AM05 gives CuZn5 (space group Cmmm) an average DOS within approximately ±0.2 eV of the Fermi level of 0.300 states/eV per atom.
EAM (force field) gives Ta5Ag3 (space group C2/m) (+0.8% biaxial strain in the (010) plane) an average volume per atom of 18 A^3/atom.
LDA predicts that Al2STe2 (space group Imm2) has an average volume per atom of 27 A^3/atom.
r²SCAN+SOC gives CdPd<sub>2</sub>MgSr (space group I-4m2) an average DOS within approximately ±0.2 eV of the Fermi level of 0.363 states/eV per atom.
HSE gives Au<sub>4</sub>Li (space group Immm) a theoretical band gap E<sub>g</sub> of 0.0 eV.
GGA-PBEsol gives In<sub>2</sub>Pd<sub>2</sub>AgNi (space group P3m1) ((11-20) plane strained biaxially by +2%, remaining dimensions unchanged) a theoretical band gap E<sub>g</sub> of 0.0 eV.
r²SCAN predicts that Ti3Sn (space group Pm-3m) (+3.38% shear strain between [110] and [001]) has a mean nearest-neighbor separation of 2.903 angstrom, a shortest Ti nearest-neighbour distance of 2.903 angstrom and a d<sub>max</sub> from Ti to its first coordination shell of 2.973 angstrom.
HSE predicts that Ga<sub>2</sub>Cu<sub>3</sub>Ni<sub>3</sub> (space group Pmmm) ((010) in-plane biaxial strain of +1.5%) has a theoretical band gap E<sub>g</sub> of 0.0 eV.
r²SCAN predicts that TaZrInAl (space group P4mm) has an average volume per atom of 19 A^3/atom.
TM gives Pd<sub>2</sub>Co<sub>2</sub>GeSi (space group P4mm) an average volume per atom of 14 A^3/atom.
vdW-DF-cx gives Au<sub>2</sub>Co<sub>7</sub> (space group P-31m) a net magnetization of 1.3 μB per atom.
HSE gives Ca2NiAu3Ga4 (space group P-4m2) (+2.4% biaxial strain in the (100) plane) (remark: doubtful) an energy relative to the unstrained structure of 7.390 meV/atom.
HSEsol predicts that ScMnCl5 (space group C2/c) (spins parallel) has a largest atomic spin magnetic moment of 4.275 μ_B.
MACE-MPA-0+D3(BJ) (machine-learned potential) gives NbLi<sub>3</sub>S<sub>2</sub>Se<sub>2</sub> (space group Cmm2) an average volume per atom of 27 A^3/atom.
GW (G₀W₀@r²SCAN) gives Ba<sub>3</sub>As<sub>2</sub>Sb (space group P-62m) ((10-10) in-plane biaxial strain of -3.6%) a theoretical direct band gap of 1.344 eV.
PET-OMat-S (machine-learned potential) predicts that Pb<sub>4</sub>CdS<sub>3</sub>Se<sub>2</sub> (space group I4/mmm) has a formation energy from the elements of -0.5 eV atom⁻¹.
GGA-PBEsol predicts that Hf<sub>4</sub>MgN<sub>5</sub> (space group I4/m) has an average DOS within approximately ±0.2 eV of the Fermi level of 0.207 states/eV per atom.
HISS gives C<sub>10</sub>H<sub>6</sub>N<sub>4</sub>O<sub>4</sub> (space group Fmmm) a theoretical direct band gap of 3.434 eV and a harmonic mean of the directional hole effective masses of 1.760 m0.
HSE predicts that VK<sub>2</sub>Br<sub>6</sub> (space group Fm-3m) (ferromagnetic (001) planes stacked antiferromagnetically) has a largest atomic spin magnetic moment of 1.083 μ_B.
OFR2 gives ZrHfSe<sub>2</sub>Te<sub>2</sub> (space group P-3m1) an average DOS within approximately ±0.4 eV of the Fermi level of 0.205 states/eV per atom.
PBEsol+SOC gives ReCaF<sub>6</sub> (space group R-3) a largest atomic spin magnetic moment of 2.363 μ_B and a maximum absolute site-resolved orbital moment m<sub>orb</sub> of 0.153 μ_B.
SCAN0 predicts that BeMn2Se2Te (space group P3m1) (remark: not the ground state) has a net magnetization of 1.7 μB per atom.
GGA-PBEsol predicts that ScInSe<sub>2</sub> (space group P4/mmm) has an average DOS within approximately ±0.2 eV of the Fermi level of 0.671 states/eV per atom, an avg. Fermi velocity v<sub>F</sub> of 5.099 10⁵ m/s, an isotropic shear modulus μ (Hill approximation) of 21.60 GPa, an E<sub>VRH</sub> of 58.25 GPa, a second-order elastic constant C<sub>11</sub> of 95.52 GPa and a second-order elastic constant C<sub>12</sub> of 64.40 GPa.
rVV10 predicts that BiSn<sub>3</sub> (space group I-42d) (remark: doubtful: it includes the strain energy of another functional's geometry) has a formation energy from the elements of 0.1 eV atom⁻¹.